First-principles data

H-passivated Si(100)-2×1 surface made up of H–Si–Si–H dimers, band of the Si-H stretch of SiH bonded to three Si (2 modes per cell) at the reacting site before the step Si-H* + MoO2Cl2 → Si-MoO2Cl* + HCl, 1.2 nm² cell | r²SCAN+rVV10 (remark: not checked against measurements; this method's intensities are noisy on Si and Ge, and weak ones by twofold or more) | infrared intensity (per cell, field normal to the surface): 37 km/mol
α-cristobalite SiO2(101) with 4.9 single silanols per nm², band of the bend of OH bonded to Si (mixed with the motion of the slab's own bonds; Si-O stretch of OH bonded to Si; 2 modes per cell) at the reacting site before the step O-H* + Hf(MeCp)2Me(OMe) → O-Hf(MeCp)2(OMe)* + CH4, 1.6 nm² cell | r²SCAN+rVV10 (remark: not checked against measurements) | infrared intensity (per cell, field normal to the surface): 2.3 km/mol